Task: estimate the TASK on r2SCAN geometries result for substitutionally Br-doped w-CdS (P6_3mc), Br on 6.25% of the S sites, 1.2×10²¹ cm⁻³ (periodic doping, neutral charge state, lattice vectors held at pristine r2SCAN+rVV10 values, SOC off) (remark: not checked against measurements).
Answer: n/ND 1